{"formula": "O vacancy with added 2 H near the interface of Al-doped HfO2/SiO2 on Si(001)", "case": "0.5 Å into the amorphous SiO2 from interface 2, the first interface of SiO2 with HfO2", "xc": "r2SCAN", "remark": "one site in one model; not checked against measurements", "passivation energy relative to H2 molecules (negative if exothermic) with the Fermi level at Si midgap [eV]": -0.20}
{"formula": "V_O + H near the Al2O3/In0.5Ga0.5As(110) interface", "case": "0.3 Å inside the amorphous Al2O3 layer, measured from interface 1 with the upper (110) face of In0.5Ga0.5As", "xc": "r2SCAN", "remark": "one site in one model; includes a wider rearrangement of the stack; the passivant doesn't stay bonded at the defect; its depth differs with its charge; not checked against measurements", "ΔE(passivation) with H2 molecules as the source or sink of atoms, for εF at midgap in In0.5Ga0.5As (negative values exothermic) [eV]": -0.27}
{"formula": "N dangling bond + H, backed by two Si, near the interface of Si3N4 on polar GaN faces", "case": "3.4 Å into amorphous Si3N4 from interface 2 (N face, (000-1), of GaN)", "xc": "HISS", "remark": "one site in one model; a lower structure may be missing; not checked against measurements", "ΔE(passivation) with H2 molecules as the source or sink of atoms, for εF at midgap in GaN (negative values exothermic) [eV]": -2.25}
{"formula": "defect complex of an oxygen vacancy and an added hydrogen atom near the a-HfO2/a-SiO2 heterointerface", "case": "distance from interface 1 into the amorphous HfO2: 5.5 Å", "xc": "r2SCAN", "remark": "one site in one model; a lower structure may be missing; not checked against measurements", "passivation energy with respect to molecular H2 for EF at midgap of amorphous HfO2 (exothermic < 0) [eV]": -0.71}
{"formula": "an N vacancy with added 2 H near the interface of Si3N4 on Si(001)", "case": "3.7 Å into the amorphous Si3N4 from interface 1", "xc": "HSE06", "remark": "one site in one model; the passivant doesn't stay bonded at the defect; not checked against measurements", "passivation energy relative to H2 molecules (negative if exothermic) with the Fermi level at Si midgap [eV]": -0.70}
{"formula": "an O vacancy with added 2 H near the interface of SiO2 on the polar faces of 4H-SiC", "case": "3.1 Å into the amorphous SiO2 from interface 1, the Si face, (0001), of 4H-SiC against SiO2", "xc": "HSE06", "remark": "one site in one model; its depth differs with its charge; not checked against measurements", "passivation reaction energy referenced to H2 molecules, with the Fermi level at midgap of 4H-SiC (negative = exothermic) [eV]": -1.37}
{"formula": "Ga vacancy with added 2 H near the interface of Si3N4 on the polar faces of Al0.25Ga0.75N", "case": "within Al0.25Ga0.75N at 3.2 Å from interface 1, formed by Si3N4 and the metal-polar (0001) surface of Al0.25Ga0.75N", "xc": "r2SCAN", "remark": "one site in one model; not checked against measurements", "ΔE(passivation) with H2 molecules as the source or sink of atoms, for εF at midgap in Al0.25Ga0.75N (negative values exothermic) [eV]": -4.85}